DFT results

p(2×2)-O on Ru(0001) at a quarter monolayer in hcp hollows, band of the antisymmetric C-H stretch of CH3 bonded to C (mixed with the antisymmetric C-H stretch of CH2 bonded to C and Zn; the lower in wavenumber of 2 such; 3 modes per cell) at the reacting site after the step ZnEt2 → ZnEt* + Et*, simulation cell of 1.0 nm²
functional: DFT-PBEsol
remark: such values missed their lab check in r2SCAN+rVV10; the product may have lower forms
harmonic wavenumber (intensity-weighted mean): 2996 cm-1

wurtzite ZnO, Re incorporated on the Zn sublattice (Re_Zn), lowest-energy configuration for each charge state
functional: DD-r²SCAN
remark: not checked against measurements
transition level above valence band (+3/+2): 2.25 eV
pressure coefficient of the transition level's height above the valence band (+3/+2): -35 meV/GPa
pressure coefficient of the transition level's depth below the conduction band (+3/+2): 50 meV/GPa

amorphous indium zinc oxide with an atomic In:Zn ratio of 1:2, In atom (bonded to 6 O; 2.99 Å from the defect) at interstitial H (charge +1; as a hydroxyl; nearest metals Zn at 2.3 Å, In at 2.7 Å, Zn at 2.8 Å, In at 2.9 Å and Zn at 3.0 Å)
functional: DFT-r2SCAN
remark: such values missed their lab check, which had only other elements; a learned potential made the glass; includes a lasting rearrangement of the glass
quadrupole coupling C_Q of ¹¹⁵In: -288 MHz
field-gradient asymmetry η: 0.48

substrate-free HfO2 film with a thickness of 6 cation layers, cut parallel to the (010) plane of the polar Pca21 crystal, polar along c, each face carrying 1 H2O per 26 Å² surface cell
functional: one-shot HSE06 on r²SCAN+rVV10 orbitals and geometries
remark: the same calculation in r2SCAN+rVV10 missed its lab check; the bare film is only metastable
energy change from the bare film (per H2O taken up, negative if favorable): -1.829 eV

Si(100)-(2×1) slab fully Br-capped at the dimers, one Br per dimer atom, etch step (*Si)2SiBr2 + Cl(g) → (*Si)SiBr2Cl + *Si• (Cl• breaking the Si-Si back bond; once the site has reacted with 1 Br2), cell area 1.18 nm²
functional: r²SCAN+rVV10
remark: includes the strain of a crowded layer; its electronic state is in doubt; one ligand starts as a bridge to another atom; other bonds change too
zero-point correction to the activation barrier (from the adsorbed state): -0.01 eV

gas-phase ligand exchange Ru(Me-amd)2(CO)2 + BCl3 → Ru(Me-amd)Cl(CO)2 + BCl2N(C(CH3)(NCH3))(CH3), Me-amd: N,N'-dimethylacetamidinate
functional: ωB97X-D3(BJ)
transition-state entropy at 298 K and 1 bar (relative to the separated reactants, singlet path, step 1 of 2): -218.9 J/(mol K)
zero-point contribution to the transition-state enthalpy (relative to the separated reactants, singlet path, step 1 of 2): 10.0 kJ/mol

bare In0.5Ga0.5As(110), reaction Ga(CH3)3(g) → Ga(CH3)2* + CH3* (dissociative adsorption; Ga(CH3)2 goes to the As atom and CH3 to the Ga atom) at two bonded surface atoms (bare Ga and bare As), surface supercell of 1.46 nm²
functional: RPBE//r²SCAN+rVV10
remark: not checked against measurements; one random arrangement of the alloy
adsorption energy before reaction (negative if bound): 0.20 eV
reaction energy (from the separated reactants to the product): -0.04 eV

reaction Ir(C2H4)2(acac)* → Ir(C2H4)(acac)* + C2H4* on Ir(111) precovered with 5.6 NH per nm², 1.61 nm² cell, acac: acetylacetonate
functional: RPBE//rev-vdW-DF2
remark: the layer has a lower arrangement that the search missed; the layer rearranges into a higher form than its reference, and a lower one may exist; the search may have missed a lower arrangement of the layer; the clean surface's value is doubtful; it binds differently on the clean surface
energy of the transition state less that on the clean surface, both relative to the gas: 1.79 eV